First-principles data

* Bi₂Ca₃ (space group P3̄m1): GGA-PBEsol computed band gap 0.4 eV
* AuLi₂NaI₄ (space group I4̄2m): WC hole mass (harmonic mean over directions) 1.056 m_e, shear modulus (Hill average) 2.05 GPa, Young's modulus (Hill average) 5.93 GPa, elastic constant C11 21.11 GPa, elastic constant C12 17.05 GPa
* RhIr₂ (space group Immm), on the lattice of Ir2Ni: r²SCAN mean distance to the nearest neighbour 2.615 Å, mean distance from the Rh site to its 12 nearest neighbours 2.648 Å
* BClBrI (space group P2₁/m): r2SCAN+D3(BJ) volume 33 Å³ per atom
* Mo₂W (space group P4/mmm), on the lattice of TaMo2: LDA density of states within about 0.2 eV of the Fermi level 0.557 states/eV per atom
* HfZrNi4Al2 (space group P-6m2): HSE lowest optical phonon at the zone centre (negative if imaginary) 117.5 cm⁻¹
* Mg2In2S3Te2 (space group P-3m1): rev-vdW-DF2 (remark: without LO-TO splitting) highest zone-center phonon 370 cm⁻¹
* Ni8Sn (space group I4/mmm), -1.5% biaxial strain in the (001) plane: r²SCAN (remark: without LO-TO splitting) highest zone-center phonon 289 cm⁻¹
* AgPtPd2 (space group P4/mmm): EAM (force field) elastic constant C44 76.99 GPa, Poisson's ratio (Hill average) 0.366, longitudinal speed of sound in a polycrystal 4.222 km/s, transverse speed of sound in a polycrystal 1.938 km/s, elastic Debye temperature 263.6 K
* MgGeSe₂ (space group P3̄m1): WC computed smallest direct gap 0.774 eV
* ordered Cs₀.₂₅Rb₀.₇₅I₂ (space group Cm): HSE computed band gap 1.7 eV
* Sn₂RbCsO₃ (space group R3̄m), -1.6% biaxial strain in the (10-10) plane: PET-OMAD-S (machine-learned potential) volume 24 Å³ per atom
* BaSr2SnO (space group P4/mmm): r2SCAN-L volume 29 Å³ per atom
* ZrRu2Si (space group Fm-3m), -3% uniaxial strain along [001], other dimensions held: r²SCAN computed band gap 0.2 eV
* ZnO (space group F4̄3m), -2.4% uniaxial strain along [110]: GGA-PBEsol lowest optical phonon at the zone centre (negative if imaginary) 381.5 cm⁻¹
* K₃ClBr₂ (space group P3̄m1): r²SCAN formation energy -2.1 eV per atom
* ordered TaAs₀.₅P₀.₅ (space group Pmc2₁): r²SCAN density of states within about 0.2 eV of the Fermi level 0.358 states/eV per atom
* Rb2NbSeBr3Cl2 (space group Fmm2): r²SCAN mean electronic relative permittivity 3.625, long-wavelength refractive index (mean over directions) 1.904
* ordered Ba₀.₅Sr₀.₅WO₄ (space group I4̄): optPBE-vdW formation energy -2.9 eV per atom
* YTi₂S (space group R3m): r²SCAN lowest optical phonon at the zone centre (negative if imaginary) 66.60 cm⁻¹
* Ba4BiP3O10 (space group P1): GGA-PBEsol lowest optical phonon at the zone centre (negative if imaginary) 44.00 cm⁻¹, mean electronic relative permittivity 4.175, long-wavelength refractive index (mean over directions) 2.043
* ZnSc₂GeN₄ (space group I4̄): r²SCAN (remark: without LO-TO splitting) highest zone-center phonon 700 cm⁻¹
* CrNi5 (space group P-62m): r²SCAN density of states within about 0.2 eV of the Fermi level 1.088 states/eV per atom, spin polarisation near the Fermi level -33.63 %, largest spin moment on one atom 2.454 μB
* Ag₂AuPt (space group P6̄m2): LDA formation energy 0.0 eV per atom